Hf₃TaFe₈ (space group P3m1, no. 156), dilute-limit Cu incorporation by r2SCAN => enthalpy of solution of Cu 0.52 eV, E_sol(Cu) at the solubility limit 0.55 eV, misfit volume of Cu -0.7 Å³, enthalpy of solution at saturation relative to that from the pure element 0.03 eV
GaTi₃N₂ (space group P6₃/mmc, no. 194), dilute-limit Cu incorporation by r2SCAN => enthalpy of solution of Cu 0.52 eV, E_sol(Cu) at the solubility limit 0.52 eV, misfit volume of Cu -0.4 Å³, enthalpy of solution at saturation relative to that from the pure element 0.00 eV
Hf4N5 (space group I4/m), dilute Cu solute by r2SCAN => enthalpy of solution of Cu 1.92 eV, E_sol(Cu) at the solubility limit 1.92 eV, misfit volume of Cu 3.3 Å³, enthalpy of solution at saturation relative to that from the pure element 0.00 eV
WNi4 (space group I4/m), dilute Cu solute by r2SCAN => enthalpy of solution of Cu 0.23 eV, E_sol(Cu) at the solubility limit 0.23 eV, misfit volume of Cu 1.1 Å³, enthalpy of solution at saturation relative to that from the pure element 0.00 eV
FeCo₃B₄ (space group Pm, no. 6), dilute-limit Cu incorporation by r2SCAN => enthalpy of solution of Cu 0.33 eV, E_sol(Cu) at the solubility limit 0.33 eV, misfit volume of Cu 0.5 Å³, enthalpy of solution at saturation relative to that from the pure element 0.00 eV
HfMnAs (space group Pnma, no. 62), dilute-limit Cu incorporation by r2SCAN => enthalpy of solution of Cu 0.11 eV, E_sol(Cu) at the solubility limit 0.47 eV, misfit volume of Cu 2.4 Å³, enthalpy of solution at saturation relative to that from the pure element 0.36 eV
ScHf₂N₂ (space group Immm, no. 71), dilute-limit Cu incorporation by r2SCAN => enthalpy of solution of Cu 2.13 eV, E_sol(Cu) at the solubility limit 2.66 eV, misfit volume of Cu 11.7 Å³, enthalpy of solution at saturation relative to that from the pure element 0.54 eV
RuRh₂ (space group Amm2, no. 38), dilute-limit Cu incorporation by r2SCAN => enthalpy of solution of Cu 0.35 eV, E_sol(Cu) at the solubility limit 0.35 eV, misfit volume of Cu -1.1 Å³, enthalpy of solution at saturation relative to that from the pure element 0.00 eV
Nb₂AlB₆ (space group P6/mmm, no. 191), dilute-limit Cu incorporation by PBEsol => enthalpy of solution of Cu 0.51 eV, E_sol(Cu) at the solubility limit 1.06 eV, misfit volume of Cu -2.7 Å³, enthalpy of solution at saturation relative to that from the pure element 0.55 eV
Co₂₅Ru₄ (space group I-43m, no. 217), dilute-limit Cu incorporation by r2SCAN => enthalpy of solution of Cu 0.32 eV, E_sol(Cu) at the solubility limit 0.32 eV, misfit volume of Cu 0.9 Å³, enthalpy of solution at saturation relative to that from the pure element 0.00 eV
AlTiN₂ (space group R-3m, no. 166), dilute-limit Cu incorporation by r2SCAN => enthalpy of solution of Cu 1.26 eV, E_sol(Cu) at the solubility limit 1.26 eV, misfit volume of Cu 0.8 Å³, enthalpy of solution at saturation relative to that from the pure element 0.00 eV
IrB2 (space group Pmmn), dilute Cu solute by r2SCAN => enthalpy of solution of Cu 0.94 eV, E_sol(Cu) at the solubility limit 1.04 eV, misfit volume of Cu 5.6 Å³, enthalpy of solution at saturation relative to that from the pure element 0.10 eV
TiW₃ (space group Fm-3m, no. 225), dilute-limit Cu incorporation by r2SCAN => enthalpy of solution of Cu 0.64 eV, E_sol(Cu) at the solubility limit 0.98 eV, misfit volume of Cu -2.4 Å³, enthalpy of solution at saturation relative to that from the pure element 0.35 eV
W₇Mo (space group R-3m, no. 166), dilute-limit Cu incorporation by r2SCAN => enthalpy of solution of Cu 1.41 eV, E_sol(Cu) at the solubility limit 1.41 eV, misfit volume of Cu -3.0 Å³, enthalpy of solution at saturation relative to that from the pure element 0.00 eV
ScAg₄ (space group I4/m, no. 87), dilute-limit Cu incorporation by r2SCAN => enthalpy of solution of Cu 0.27 eV, E_sol(Cu) at the solubility limit 0.37 eV, misfit volume of Cu -5.2 Å³, enthalpy of solution at saturation relative to that from the pure element 0.10 eV